formula	space group	method	remark	result
tetragonal Sr2Ca2Bi2S	I4/mmm, no. 139	PET-OMat-S (machine-learned potential)	without LO-TO splitting	highest zone-center phonon frequency 373 cm⁻¹
monoclinic Rb4HClBr2	P2/m, no. 10	r²SCAN+rVV10	doubtful	mean electron effective mass 0.93 electron masses